DFT results

With PET-MAD, on structures that it relaxed and DFT didn't, we obtain for a (10-10)-oriented CuNiSb2 surface (space group P-3m1) (remark: on (10−10), next to Cu, Ni and Sb) an energy of H2's fragments side by side by a learned potential, which relaxed the structures of 0.43 eV. With PET-MAD, on structures that it relaxed and DFT didn't, we obtain for the (01-12) surface of Co3CuGe4 (space group R3) (remark: on the second side of (01−12), next to Co and Ge) an energy of H2's fragments side by side by a learned potential, which relaxed the structures of 0.06 eV. With PET-MAD, on structures that it relaxed and DFT didn't, we obtain for a (100)-oriented OsNaO3 surface (space group P21/m) (remark: on (100), next to O) an energy of H2's fragments side by side by a learned potential, which relaxed the structures of 1.28 eV. With PET-MAD, on structures that it relaxed and DFT didn't, we obtain for a (010)-oriented PtMn2Zn36HgTe40 surface (space group Pm) (remark: on the HgZn2PtTe4 side of (010), next to Pt) an energy of H2's fragments side by side by a learned potential, which relaxed the structures of -0.06 eV.